Simulation summary

TASK run on a Ge dangling bond (backed by two Si and one Ge) with added F near the interface of SiO2 on relaxed Si0.5Ge0.5(001), 0.9 Å into the Si0.5Ge0.5 from interface 1 (remark: one site in one model; one charge is only metastable; a lower structure may be missing; the passivant doesn't stay bonded at the defect; the defect moves or rebonds away from this site; the same calculation in HSE06 missed its lab check) finished: 0/-1 CTL relative to the Si0.5Ge0.5 VBM = 1.48 eV, 0/-2 CTL relative to the Si0.5Ge0.5 VBM = 1.32 eV, -1/-2 CTL relative to the Si0.5Ge0.5 VBM = 1.16 eV
r2SCAN meta-GGA run on N on Ge's site near the interface of pseudomorphic Si0.5Ge0.5 on Si(001), d_int = 3.1 Å (in Si0.5Ge0.5, from interface #1) (remark: one site in one model; one charge is only metastable; the same calculation in HSE06 missed its lab check) finished: +1/0 CTL relative to the Si0.5Ge0.5 VBM = -0.23 eV